Simulation summary

HSE06 run on c-Si, complex of Bi on a lattice site and a N interstitial defect, spin state with total moment 1 μB for defect charge +1 and 0 μB for defect charge 0 finished: (0/+) donor level above the valence band = 0.34 eV, (0/+) donor level below the conduction band = 0.80 eV